Calculated properties

Si (elemental silicon) (Fd$\bar{3}$m), Si-site V impurity at the 30-degree Shockley partial dislocation, Burgers vector 1/6⟨112⟩, line along ⟨110⟩, glide plane (111), core structure: glide set, with its core atoms paired along the line, one defect per 15.4 Å of line by HSE06 on r2SCAN geometries (remark: the same calculation in r2SCAN missed its lab check; for the charge and state that HSE06 prefers) => binding energy to the dislocation (positive = attractive) at a Fermi level 0.16 eV above the VBM 0.85 eV, binding energy to the dislocation (positive = attractive) at a Fermi level 1.11 eV above the VBM 0.53 eV
SiC (carborundum) (F$\bar{4}$3m), Si vacancy in the core of the Si-core 90° Lomer dislocation, Burgers vector 1/2⟨110⟩, line along ⟨110⟩, glide plane (001), core structure: 5/7 ring, one defect per 12.3 Å of line by DFT (r2SCAN) (remark: this method missed its lab check in Si; the crystal between the cell's cores is strongly sheared; a neighbour fills the vacancy at the core or in the bulk) => binding energy to the dislocation (positive = attractive) for a mid-gap Fermi level, charge state +1 at the core and +2 in the bulk 3.19 eV, segregation energy to the dislocation for charge state +2, sign chosen so that positive means attraction 2.97 eV, segregation energy to the dislocation for charge state +1, sign chosen so that positive means attraction 3.36 eV
GaAs (F-43m), C on Ga's site at the As core of the 30° Shockley partial, Burgers vector 1/6⟨112⟩, line along ⟨110⟩, glide plane (111), core structure: glide set, with its core atoms paired along the line, one defect per 16.0 Å of line by DFT (r2SCAN) (remark: this method missed its lab check in Si) => binding energy to the dislocation (positive = attractive) for a mid-gap Fermi level, charge state 0 at the core and +1 in the bulk 0.55 eV, segregation energy to the dislocation for charge state +1, sign chosen so that positive means attraction 0.38 eV, segregation energy to the dislocation for charge state 0, sign chosen so that positive means attraction 0.92 eV, segregation energy to the dislocation for charge state -1, sign chosen so that positive means attraction 1.37 eV